Computed values

r2SCAN+U predicts that Cr3LiO8 (C2/m, monoclinic) has a calculated smallest valence-to-conduction band separation at the same k-point of 1.97 eV.

r2SCAN+rVV10 gives C7H19Cl2N3OPtS (Cc) an E_coh (SOC) of 3.99 eV/atom.